First-principles data

## KWO2N (P4mm)
r2SCAN meta-GGA results
remark: without LO-TO splitting
top optical phonon: 1049 cm-1

## Rb2TlCl3 (P-3m1)
r²SCAN+rVV10 results
remark: without LO-TO splitting
top optical phonon: 145 cm-1